DFT results

Calculations on Au on Si's site next to In on Si's site in diamond cubic Si [Fd-3m] (charge +1, spin 1/2, about Cs symmetry, nucleus: Si with 3 Si at 2.34 to 2.35 Å and 1 Au at 2.40 Å, with the most spin) with DD-PBE0 on HSE06 geometries (remark: the isotropic part lacks core polarization) yield an isotropic HFCC of ²⁹Si of -43.4 MHz and an anisotropic ²⁹Si hyperfine constant b (A∥ = a + 2b) of -23.8 MHz.
Calculations on Si-site Fe in 3C-SiC (3C polytype, charge 0, spin 2, about C3v symmetry, nucleus: Si with 4 C at 1.88 to 1.89 Å, 3.07 Å from the atom with the most spin, mean of 3 alike) with DD-PBE0 on HSE06 geometries (remark: may be spin-contaminated; the isotropic part lacks core polarization) yield an isotropic HFCC of ²⁹Si of -3.82 MHz and an anisotropic ²⁹Si hyperfine constant b (A∥ = a + 2b) of -0.52 MHz.